Calculated properties

- NaAgPdBr6 (sodium silver palladium bromide) [#146]: r²SCAN+rVV10 E_f -0.67 eV/atom
- Mn-Fe-Ni-Ga compound MnFeNi4Ga2 [#123]: r2SCAN net magnetic moment μ 1.07 μ_B/atom
- SrAc2ThO6 [P-3m1]: r2SCAN net magnetic moment μ 0.00 μ_B/atom
- Rb2SnBr5Cl [#107]: HSE06 calculated minimum direct band gap 2.18 eV